Computed values

At the DFT (r2SCAN) level, β-Ga<sub>2</sub>O<sub>3</sub>(100) covered by CoSn<sub>2</sub> shows a specific interface energy γ<sub>i</sub> of 0.95 J/m2. According to r2SCAN+rVV10, cubic V<sub>3</sub>Sn(100) with a MAX-phase Ti<sub>2</sub>GaN(0001) overlayer has an ideal work of separation (W<sub>sep</sub>) of 4.30 J/m2, a shortest distance across the interface of 2.73 angstrom and a contact potential difference of 0.47 eV. According to DFT (r2SCAN), a crystalline Ti<sub>3</sub>NbN<sub>4</sub>/a-HfO<sub>2</sub> stack, with 4.5 O/nm² at the interface (remark: a learned potential made the glass) has a work function of the separated electrode of 5.937 eV. At the DFT (r2SCAN) level, a LaPt/a-HfO<sub>2</sub> stack (remark: a learned potential made the glass) shows a work function of the separated electrode of 2.630 eV and a W<sub>sep</sub> (unrelaxed) of 2.823 J/m2. According to a dielectric-dependent hybrid with spin–orbit coupling, the junction between Sr<sub>0.5</sub>Pb<sub>0.5</sub>ZrO<sub>3</sub> and Ca<sub>0.5</sub>Pb<sub>0.5</sub>Zr<sub>0.75</sub>Hf<sub>0.25</sub>O<sub>3</sub>, pseudomorphic on Sr<sub>0.5</sub>Pb<sub>0.5</sub>ZrO<sub>3</sub>(001) has a valence band step from the second layer to the first layer of -0.130 eV, a calculated band gap E<sub>g</sub> of the first layer of 4.310 eV and a calculated band gap E<sub>g</sub> of the second layer of 4.440 eV. At the r2SCAN+rVV10 level, monoclinic MgWO<sub>4</sub>(010) with a rock-salt ThGe(100) overlayer (remark: this method failed a lab check: work of separation) shows an ideal work of separation (W<sub>sep</sub>) of 0.64 J/m2. At the r2SCAN+rVV10 with HSE06 band edges level, monoclinic V<sub>2</sub>O<sub>5</sub>(001) grown on trigonal Li<sub>2</sub>CeP<sub>2</sub>(0001) shows a valence band step from the substrate to the film of -1.90 eV and a conduction band step from the substrate to the film of -0.50 eV. According to a dielectric-dependent hybrid with spin–orbit coupling, β-AlIn0.25Ga0.75O3/β-Al1.25In0.25Ga0.5O3 on β-Ga2O3(001) (remark: this method failed a lab check: barrier for holes) has a valence band step from the second layer to the first layer of 0.087 eV. According to r2SCAN with HSE06 band edges, SiGe(001) covered by VSb<sub>2</sub> (remark: this method failed its lab check) has an electron barrier height of 0.78 eV and a hole barrier height of 0.26 eV. According to r2SCAN+rVV10, tetragonal BiOBr(001) with a tetragonal K<sub>2</sub>PdCl<sub>4</sub>(111) overlayer has an ideal work of separation (W<sub>sep</sub>) of 0.17 J/m2, a shortest distance across the interface of 3.27 angstrom and an interfacial dipole of 0.02 eV. At the hybrid DFT (HSE06) level, tetragonal AgInS<sub>2</sub>(110) grown on tetragonal CdSnP<sub>2</sub>(110) (remark: not checked against measurements) shows a valence band step from the substrate to the film of -0.48 eV and a conduction band step from the substrate to the film of -0.23 eV. According to hybrid DFT (HSE06), H interstitial at the TiSi/Si interface with TiSi(001) ∥ Si(111) (areal density 1.95 × 10¹⁴ cm⁻²) (remark: the contact is strongly strained; an idealized interface; the same calculation in r2SCAN failed its lab check) has a ΔE (main interface site → interstitial site in Si interior) of 1.48 eV, an energy change on moving from the main interface site to an interstitial site in the interface of 0.00 eV and an energy difference, bulk interstitial in TiSi minus principal interface site of 0.01 eV. At the r2SCAN+rVV10 level, cubic Co<sub>2</sub>MnSi(110) with a cubic BaNbO<sub>3</sub>(110) overlayer shows a shortest distance across the interface of 1.85 angstrom and a contact potential difference of -1.38 eV. According to DFT (r2SCAN), Pd2B on Ge(001) has a specific interface energy γ<sub>i</sub> of 0.28 J/m2. At the r2SCAN+rVV10 with HSE06 band edges level, Ni(111) on ZnTiO3(10−14) (ilmenite structure) shows an electron barrier height of 1.56 eV. At the r2SCAN+rVV10 level, tetragonal PbTiO<sub>3</sub>(100) with a hexagonal Ti<sub>2</sub>AlC(0001) overlayer shows a shortest distance across the interface of 1.99 angstrom and an interfacial dipole of 1.41 eV. At the DFT (r2SCAN) level, CdTe(001) covered by Sc<sub>3</sub>RuC<sub>4</sub> shows a specific interface energy γ<sub>i</sub> of -0.33 J/m2. At the r2SCAN+rVV10 level, R-3m Ba3Nb2O8(0001) on C2/m MnPS3(001) shows an ideal work of separation (W<sub>sep</sub>) of 0.31 J/m2, a shortest distance across the interface of 3.55 angstrom and an interfacial dipole of -0.37 eV. At the r2SCAN with HSE06 band edges level, CdS(0001) covered by Nb<sub>3</sub>Au (remark: this method failed its lab check) shows an electron barrier height of 0.08 eV and a hole barrier height of 2.08 eV. According to r2SCAN+rVV10 with HSE06 band edges, trigonal SrGeTeO<sub>6</sub>(11-20) grown on TiO<sub>2</sub>(101) (P4<sub>2</sub>/mnm) has a valence band step from the substrate to the film of -1.68 eV and a conduction band step from the substrate to the film of 0.19 eV. At the r2SCAN with HSE06 band edges level, Ge(001) covered by NiSb<sub>2</sub> (remark: this method failed its lab check) shows an electron barrier height of 0.68 eV and a hole barrier height of -0.03 eV. At the r2SCAN+rVV10 with HSE06 band edges level, the BN(110) (zinc blende type)–Ru(0001) interface shows an electron barrier height of 3.19 eV. At the r2SCAN+rVV10 with HSE06 band edges level, tetragonal Ga<sub>2</sub>AsP(112) [zincblende (110)] grown on tetragonal AlGaAs<sub>2</sub>(100) [zincblende (110)], lattice match 4 (remark: not checked against measurements) shows a valence band step from the substrate to the film of 0.08 eV and a conduction band step from the substrate to the film of 0.09 eV. At the DFT (r2SCAN) level, a-MgO<sub>0.73</sub>N<sub>0.18</sub> on GaN (remark: a learned potential made the glass) shows an insulator density of 2.819 g/cm³ and an insulator's high-frequency relative permittivity ε<sub>∞</sub> of 3.378.